crystal, case, method, remark, result
SiH₄ adsorbed on Si-terminated PtSi(011) (axes b < a < c) with 5.7 F per nm² adsorbed beforehand, A = 1.58 nm², rev-vdW-DF2, the surface itself rearranges; the layer rearranges into a lower form than its reference; it may split as it lands, maximum Si–H bond distance in the adsorbate 1.51 Å
"Si₃H₈/NbSi₂(101̄2) (Si termination, N(CH₃)₂ precoverage 3.9 nm⁻²)", A = 1.53 nm², rev-vdW-DF2, an adsorbed state may be short-lived; it may split as it lands, maximum Si–H bond distance in the adsorbate 1.50 Å; r(Si–Si) within the adsorbate 2.35 Å
SiH3Cl adsorbed on Si-terminated C54-TiSi2(111) precovered with 3.9 (Cp) per nm², A = 1.82 nm², rev-vdW-DF2, the layer has a lower arrangement that the search missed, maximum Si–H bond distance in the adsorbate 1.49 Å; d(Si–Cl) in the adsorbate 2.09 Å
"Si₃H₈/TaSi₂(101̄2) (Si termination, N(CH₃)₂ precoverage 3.9 nm⁻²)", A = 1.53 nm², rev-vdW-DF2, an adsorbed state may be short-lived; it may split as it lands, maximum Si–H bond distance in the adsorbate 1.50 Å; r(Si–Si) within the adsorbate 2.35 Å